Computed values

Ga1 In1 O4 Zn1 (#10), substitutional Li on the Zn site next to an In monovacancy, ordered cation arrangement, at the In site with 6 O nearest neighbours, mean distance 2.19 Å, net magnetization 2 μB in charge state -2 and 1 μB in charge state -3
functional: r2SCAN
remark: one charge is never the lowest (negative U); the pair isn't bound at some charges; from an extrapolated curve; such values missed their lab check
relaxation energy (charge -2, from the geometry of charge -3): 0.36 eV
Huang Rhys factor (charge -2, from the geometry of charge -3): 8.1